Mo3Cr3Ge2 in R32, #155; DFT (r2SCAN); V/N: 13.5 A^3/atom